Calculated properties

CHGNet 0.3.0 (machine-learned potential) run on AlFeLa2O6 (P4/mmm) (remark: without LO-TO splitting) finished: highest zone-center phonon = 679 cm-1
DFT-PBE run on Li3PS2Se2 (Fmm2) (remark: doubtful: the cell's symmetry or starting geometry may have kept it from a lower structure) finished: lattice constant a = 8.979 Å, lattice constant b = 9.192 Å, lattice constant c = 8.434 Å, density = 2.613 g/cm³, mean distance to the nearest neighbour = 2.268 Å
rev-vdW-DF2 run on ReTiTe4 (P-6m2) finished: density = 7.842 g/cm³, mean distance to the nearest neighbour = 2.744 Å, lattice constant a = 3.680 Å, lattice constant c = 13.44 Å, mean distance from the Te site to its 3 nearest neighbours = 2.744 Å
DFT-PBE run on VLiF4 (I41md), (100) in-plane biaxial strain of +2.4% finished: magnetic moment = 0.3 μB/atom
DFT-PBEsol run on CoPt2Ni (I-4m2) finished: lattice constant a = 3.689 Å, lattice constant c = 7.594 Å, density = 16.32 g/cm³, mean distance to the nearest neighbour = 2.608 Å
PBE0 run on Ca3AsSb (Pm-3m), +1.2% uniaxial strain along [110] finished: calculated band gap = 1.6 eV
PW91 run on RbLiMgF4 (P4/mmm) finished: calculated smallest direct gap = 5.632 eV
WC run on CsCl-type ruthenium aluminide, (001) in-plane biaxial strain of +2.4% finished: density of states within about 0.2 eV of the Fermi level = 0.786 states/eV per atom, mean Fermi velocity = 5.554 10⁵ m/s